DFT results

## C6MoSi5 (P3m1), neutral silicon vacancy defect (site 1 of 5), 48-atom simulation cell, with respect to the elemental phases
HSE06 results
remark: doubtful: it includes the strain energy of another functional's geometry
formation enthalpy: 7.50 eV

## Ir3Y2Zn (R-3m), neutral antisite iridium on the zinc sublattice, 24-atom simulation cell, with respect to the elemental phases
HSE06 results
remark: doubtful: it includes the strain energy of another functional's geometry
formation enthalpy: -0.48 eV

## AgS4Zr2 (I41/amd), neutral zirconium vacancy defect, 28-atom simulation cell, with respect to the elemental phases
HSE06 results
remark: doubtful: it includes the strain energy of another functional's geometry
formation enthalpy: 3.06 eV

## In3P2As (Pm), neutral In interstitial, 24-atom cell, from the pure elements
MS2 results
remark: doubtful: it includes the strain energy of another functional's geometry
formation enthalpy: 3.41 eV

## Hf4SSeTe6 (Pm), neutral Hf interstitial, 24-atom cell, from the pure elements
MACE-MPA-0+D3(BJ) (machine-learned potential) results
formation enthalpy: -1.73 eV

## GeIn3O6 (Cmc21), neutral oxygen vacancy defect (site 1 of 4), 40-atom simulation cell, with respect to the elemental phases
PBEsol results
formation enthalpy: 2.90 eV

## Ag2GaGeTe4 (I-4), neutral Ge-on-Ag antisite (site 1 of 2), 32-atom cell, from the pure elements
r²SCAN+SOC results
remark: doubtful: it includes the strain energy of another functional's geometry
formation enthalpy: 1.42 eV

## Mo2Se8TiW (Pmm2), neutral interstitial molybdenum, 24-atom simulation cell, with respect to the elemental phases
rVV10 results
formation enthalpy: 2.77 eV

## CGe15 (P1), neutral germanium vacancy defect (site 3 of 15), Ge-rich limit, 32-atom supercell
LDA results
remark: doubtful: it includes the strain energy of another functional's geometry
formation enthalpy: 2.06 eV

## ordered RuGe0.5Sn0.5 (P4/mmm), neutral antisite tin on the germanium sublattice, 32-atom simulation cell, with respect to the elemental phases
PET-OMat-S (machine-learned potential) results
formation enthalpy: 0.51 eV

## ordered In0.6Ga0.4P (Imm2), neutral copper in an interstitial position, 30-atom simulation cell, with respect to the elemental phases
vdW-DF2 results
remark: doubtful: it includes the strain energy of another functional's geometry
formation enthalpy: 2.55 eV

## Al12GaZn3 (P4/mmm), neutral aluminum vacancy defect (site 3 of 5), 32-atom simulation cell, with respect to the elemental phases
PET-OMat-S (machine-learned potential) results
formation enthalpy: 0.39 eV

## GePd3Pt3Si2 (P3), neutral palladium vacancy defect, 27-atom simulation cell, with respect to the elemental phases
PBEsol results
formation enthalpy: 1.22 eV

## As3CsMg2Zn2 (P-4m2), neutral arsenic vacancy defect (4-fold site), 32-atom simulation cell, with respect to the elemental phases
MACE-MPA-0+D3(BJ) (machine-learned potential) results
formation enthalpy: 1.91 eV

## S4Se3Sn4Te (Pm), neutral lithium in an interstitial position, 24-atom simulation cell, with respect to the elemental phases
r2SCAN results
remark: doubtful: it includes the strain energy of another functional's geometry
formation enthalpy: -1.86 eV

## LaMn2Al2C (P4/mmm), neutral Al interstitial, 24-atom cell, from the pure elements
r²SCAN+rVV10 results
remark: doubtful
formation enthalpy: 1.53 eV

## In2Pd (I4/mcm), neutral nitrogen in an interstitial position, In-rich limit, 24-atom supercell
optB88-vdW results
remark: doubtful: it includes the strain energy of another functional's geometry
formation enthalpy: 1.04 eV

## Se2Ta5, neutral tantalum vacancy defect (next to 14 Ta) in a sheet, Se-rich limit, 28-atom supercell
MS0 results
remark: doubtful: it includes the strain energy of another functional's geometry
formation enthalpy: 4.05 eV

## Ca6VO8 (I4/mmm), neutral O vacancy (5-fold site), 30-atom cell, from the pure elements
r2SCAN results
remark: doubtful: it includes the strain energy of another functional's geometry
formation enthalpy: 5.56 eV

## Cd3Sn3WO12 (R3), neutral Sn vacancy, 38-atom cell, from the pure elements
r2SCAN results
formation enthalpy: 10.55 eV

## HfS4Sn (C2/m), neutral interstitial hafnium, 36-atom simulation cell, with respect to the elemental phases
optB88-vdW results
remark: doubtful: it includes the strain energy of another functional's geometry
formation enthalpy: -3.98 eV

## Au4Ag3Al (P4/mmm), neutral Au vacancy (13-fold site), 32-atom cell, from the pure elements
TM results
remark: doubtful: it includes the strain energy of another functional's geometry
formation enthalpy: 1.18 eV

## Al5NiPt2Ru2 (P4/mmm), neutral ruthenium vacancy defect, 40-atom simulation cell, with respect to the elemental phases
PBEsol results
formation enthalpy: 1.62 eV

## monoclinic NaOH (P21/m), neutral O vacancy, 24-atom cell, from the pure elements
rSCAN results
remark: doubtful: it includes the strain energy of another functional's geometry
formation enthalpy: 3.84 eV

## Cu4K2Se9Y4 (C2/m), neutral interstitial copper, 38-atom simulation cell, with respect to the elemental phases
HSE06 results
remark: doubtful: it includes the strain energy of another functional's geometry
formation enthalpy: 1.65 eV

## LaYAgZn (P4mm), neutral Ag interstitial, 32-atom cell, from the pure elements
rev-vdW-DF2 results
remark: doubtful: it includes the strain energy of another functional's geometry
formation enthalpy: 1.61 eV

## InPd2Zn (P4/mmm), neutral antisite indium on the palladium sublattice, 32-atom simulation cell, with respect to the elemental phases
PET-OMAD-S (machine-learned potential) results
formation enthalpy: 1.54 eV

## Cs2CuK2RbSb2 (R-3m), neutral antisite cesium on the potassium sublattice, 32-atom simulation cell, with respect to the elemental phases
LDA results
remark: doubtful: it includes the strain energy of another functional's geometry
formation enthalpy: -0.03 eV

## Ca2NI (P63/mmc), neutral I vacancy, 32-atom cell, from the pure elements
r²SCAN+D3(BJ) results
formation enthalpy: 3.78 eV

## BiGaO3 (Pmc21), neutral oxygen vacancy defect (site 1 of 3), 30-atom simulation cell, with respect to the elemental phases
HSE06 results
formation enthalpy: 4.33 eV

## Co2Mn3O8 (C2/m), neutral antisite manganese on the cobalt sublattice, 26-atom simulation cell, with respect to the elemental phases
HSE06 results
formation enthalpy: -0.83 eV

## Al2As3Ga4P3 (Pm), neutral antisite aluminum on the gallium sublattice (next to 2 As and 2 P), 24-atom simulation cell, with respect to the elemental phases
LDA results
remark: doubtful: it includes the strain energy of another functional's geometry
formation enthalpy: -0.39 eV